Computed values

Crystal & Functional & Result \\
\hline
platinum (111) [Fm3̄m] on lithium arsenide (0001) [P6₃/mmc] & r2SCAN+rVV10 & shortest interatomic distance across the interface 2.28 Å; interface dipole 3.65 eV \\
tantalum (110) [Im3̄m] on magnesium tungstate (010) [P2/c] & r2SCAN+rVV10 & shortest interatomic distance across the interface 2.15 Å; interface dipole 1.35 eV \\
palladium (100) [Fm3̄m] on BaAl₂Te₄ (100) [P4/nbm] & r2SCAN+rVV10 & shortest interatomic distance across the interface 2.40 Å; interface dipole 0.977 eV \\
tin (100) [I4₁/amd] on strontium hafnate (001) [Pnma] & r2SCAN+rVV10 & shortest interatomic distance across the interface 2.19 Å; interface dipole 1.03 eV \\
molybdenum (110) [Im3̄m] on zinc sulfide (110) [F4̄3m] & r2SCAN+rVV10 & shortest interatomic distance across the interface 2.43 Å; interface dipole 0.544 eV \\
nickel subsulfide (011̄2) [R32] on bismuth scandate (010) [Cc] & r2SCAN+rVV10 & shortest interatomic distance across the interface 1.87 Å; interface dipole 1.00 eV \\
ScPt₃ (111) [Pm3̄m] on magnesium stannide (111) [Fm3̄m] & r2SCAN+rVV10 & shortest interatomic distance across the interface 2.62 Å; interface dipole 1.81 eV \\
iron palladium (001) [P4/mmm] on InGaAs₂ (001) [P4̄m2] [zincblende (100)] & r2SCAN+rVV10 & shortest interatomic distance across the interface 2.39 Å; interface dipole 0.912 eV \\
Fm-3m HfN(100) on F-43m BeTe(110) & r2SCAN+rVV10 & shortest interatomic distance across the interface 2.74 Å; interface dipole -1.77 eV \\
Nb₃Au (110) [Pm3̄n] on NaInSe₂ (011̄2) [R3̄m] & r2SCAN+rVV10 & shortest interatomic distance across the interface 2.57 Å; interface dipole -0.411 eV \\
nickel monoaluminide (111) [Pm3̄m] on disilicon dinitride oxide (110) [Cmc2₁], lattice match 2 & r2SCAN+rVV10 & shortest interatomic distance across the interface 1.82 Å; interface dipole -0.355 eV \\
titanium disilicide (111) [Fddd] on gallium arsenide (110) [F4̄3m] & r2SCAN+rVV10 & shortest interatomic distance across the interface 2.36 Å; interface dipole 0.168 eV \\
germanium dioxide (101̄0) [P3₁21] on neodymium orthoborate (100) [Pnma], lattice match 2 & r2SCAN+rVV10 & shortest interatomic distance across the interface 1.50 Å \\
aluminum (111) [Fm3̄m] on aluminum arsenate (0001) [P3₁21] & r2SCAN+rVV10 & shortest interatomic distance across the interface 1.85 Å; interface dipole 0.583 eV \\
niobium phosphide (103) [I4₁md] on zirconium triselenide (001) [P2₁/m] & r2SCAN+rVV10 & shortest interatomic distance across the interface 2.40 Å; interface dipole -0.0707 eV \\
tin (110) [I4₁/amd] on NaScO₂ (0001) [R3̄m] & r2SCAN+rVV10 & shortest interatomic distance across the interface 3.13 Å; interface dipole 2.42 eV \\
Fd-3m YPt2(111) on P42/mnm TiO2(101) & r2SCAN+rVV10 & shortest interatomic distance across the interface 2.15 Å; interface dipole -0.799 eV \\
tin telluride (100) [Fm3̄m] on silica (011̄1) [P3₂21] & r2SCAN+rVV10 & shortest interatomic distance across the interface 2.03 Å \\
trinickel diselenide (101̄1) [R32] on tellurium dioxide (101) [P4₁2₁2] & r2SCAN+rVV10 & shortest interatomic distance across the interface 2.02 Å; interface dipole 0.262 eV \\
gold (111) [Fm3̄m] on KAs (010) [P2₁2₁2₁], lattice match 2 & r2SCAN+rVV10 & shortest interatomic distance across the interface 2.63 Å; interface dipole 3.11 eV \\
Ni₃Ge (110) [Pm3̄m] on Ba₂ZrO₄ (001) [I4/mmm] & r2SCAN+rVV10 & shortest interatomic distance across the interface 1.78 Å; interface dipole 2.86 eV \\
I4/mmm NbGa3(101) on Cmcm Al2TiO5(010) & r2SCAN+rVV10 & shortest interatomic distance across the interface 2.06 Å; interface dipole -0.246 eV \\
gold (111) [Fm3̄m] on gadolinium aluminate (110) [Pnma], lattice match 2 & r2SCAN+rVV10 & shortest interatomic distance across the interface 2.28 Å; interface dipole 0.949 eV \\
FeNi (101) [P4/mmm] on Y₆WO₁₂ (101̄1) [R3̄] & r2SCAN+rVV10 & shortest interatomic distance across the interface 1.96 Å; interface dipole 1.33 eV \\